Crystal, Space group, Case, Theory, Result
Hf2Zr2S5Te3, P1, "neutral vacant Te site (site 3 of 3), supercell size: 24 atoms", HSE06+D3(BJ), electronic density of states near the Fermi level (within about 0.4 eV) 0.192 states/eV per atom
BeCu2SiSe4, Amm2, -, LDA, electronic density of states near the Fermi level (within about 0.4 eV) 0.193 states/eV per atom
BaAu2InBi, I-4m2, "Ga substitutional on In, 1 out of 5", optB88-vdW, electronic density of states near the Fermi level (within about 0.4 eV) 0.473 states/eV per atom
La6IrTe2, P31m, "Se substitutional on Te, 1 out of 6", optPBE-vdW, electronic density of states near the Fermi level (within about 0.4 eV) 1.090 states/eV per atom
Ca2Ni3GaSi4, C222, "Pd substitutional on Ni (4-fold site), 1 out of 9", r2SCAN, electronic density of states near the Fermi level (within about 0.4 eV) 0.365 states/eV per atom
Pd5HgSe, P4/mmm, "Te substituting for Se, 1 in 4", HSEsol, electronic density of states near the Fermi level (within about 0.4 eV) 0.242 states/eV per atom
CaNi4Ga8, C2/m, "neutral vacant Ga site (10-fold site), supercell size: 26 atoms", HSE12, electronic density of states near the Fermi level (within about 0.4 eV) 0.275 states/eV per atom
γ-Nb4N3, I4/mmm, -, HSEsol, electronic density of states near the Fermi level (within about 0.4 eV) 0.317 states/eV per atom
Sr2MgAu4In3, C222, "Cd substituting for Au (site 1 of 3), 1 in 12", mBEEF, electronic density of states near the Fermi level (within about 0.4 eV) 0.459 states/eV per atom
Sc4RuAg3, P4/mmm, "neutral vacant Sc site (13-fold site), supercell size: 32 atoms", HSE06, electronic density of states near the Fermi level (within about 0.4 eV) 0.576 states/eV per atom
Mg2Ni3In3, P63/mcm, -, r2SCAN, electronic density of states near the Fermi level (within about 0.4 eV) 0.365 states/eV per atom
dinickel boride (Ni2B), Pnma, "neutral O in an interstitial position, supercell size: 24 atoms", HSE06, electronic density of states near the Fermi level (within about 0.4 eV) 0.277 states/eV per atom
Co6Al5Ga3, Pm, -, HSE06, electronic density of states near the Fermi level (within about 0.4 eV) 0.457 states/eV per atom
ZrTiTe4, P2/m, "Cu substituting for Ti, 1 in 4", HSE06+D3(BJ), electronic density of states near the Fermi level (within about 0.4 eV) 0.317 states/eV per atom
CaIrAl4Si2, P4/mmm, -, PBEsol, electronic density of states near the Fermi level (within about 0.4 eV) 0.224 states/eV per atom
Ba3SrMg4, P4/mmm, "neutral vacant Mg site (8-fold site), supercell size: 32 atoms", HSE06, electronic density of states near the Fermi level (within about 0.4 eV) 0.858 states/eV per atom
Fe6Co3PtNi2, Imm2, "neutral Co-on-Ni antisite defect (next to 4 Co and 8 Fe), supercell size: 36 atoms", r2SCAN, electronic density of states near the Fermi level (within about 0.4 eV) 0.797 states/eV per atom; spin polarization near the Fermi level -66.92 %; net spin magnetisation per cell 72.25 μB; maximum local spin moment 2.922 μB
V2Pd, Fd-3m, "neutral vanadium-on-Pd antisite defect, supercell size: 24 atoms", HSE06, electronic density of states near the Fermi level (within about 0.4 eV) 0.623 states/eV per atom
CaNiSi3, I4mm, "neutral vacant Ca site, supercell size: 25 atoms", PBEsol, electronic density of states near the Fermi level (within about 0.4 eV) 0.317 states/eV per atom
H-phase Ti2AlC, -, "Ir substitutional on Al, 25% Ir doping", rVV10, electronic density of states near the Fermi level (within about 0.4 eV) 0.505 states/eV per atom
Ta2GaC MAX phase, P63/mmc, "Ag substituting for Ta, 1 in 16", HSEsol, electronic density of states near the Fermi level (within about 0.4 eV) 0.269 states/eV per atom
RuNi4Si10, R-3m, "Ge substitutional on Si (site 4 of 5), 3.33% Ge doping", PBEsol, electronic density of states near the Fermi level (within about 0.4 eV) 0.269 states/eV per atom
Y5ZrSb6, C2/m, "neutral Y vacancy (site 2 of 3), 36-atom cell", r2SCAN, electronic density of states near the Fermi level (within about 0.4 eV) 0.206 states/eV per atom
titanium (Ti), P6/mmm, "substitutional Si (11-fold site), 1 out of 36", HSE06, electronic density of states near the Fermi level (within about 0.4 eV) 0.624 states/eV per atom